Formula & Symmetry & Case & Method & Remark & Formation energy per atom [eV/atom] \\
\hline
Ca4Mg4SiGe3 & I4mm & - & DFT (LDA) & doubtful: it includes the strain energy of another functional's geometry & -0.6 \\
Ag4Al7 & C2/m & - & DFT-HSE06 & doubtful: it includes the strain energy of another functional's geometry & 0.0 \\
TiV2Ir & Ama2 & - & PET-OMAD-S (machine-learned potential) & - & -0.5 \\
hexagonal BaSr2Ag6 & #191 & - & PET-OMat-S (machine-learned potential) & - & -0.3 \\
monoclinic Ba2CuAsO & #11 & - & AM05 & doubtful: it includes the strain energy of another functional's geometry & -1.4 \\
monoclinic FeCo3Pt4Ni6 & #6 & - & DFT-r2SCAN & doubtful: it includes the strain energy of another functional's geometry & 0.0 \\
monoclinic CdSbTe2Cl & #12 & - & r²SCAN+SOC & doubtful: it includes the strain energy of another functional's geometry & -0.5 \\
spinel ZnCr2Se4 & - & - & PET-OMat-S (machine-learned potential) & - & -0.6 \\
monoclinic Sr2Mg3CdSb2Bi2 & #8 & - & DFT-PBEsol & - & -0.6 \\
monoclinic MoVTe4 & #8 & 2D form, 1-layer slab & DFT-r2SCAN & doubtful: it includes the strain energy of another functional's geometry & -0.3 \\
tetragonal Ga2SbBi & #122 & - & DFT-r2SCAN & - & -0.1 \\
tetragonal CaCoNiGe2 & #119 & - & DFT-r2SCAN & - & -0.5 \\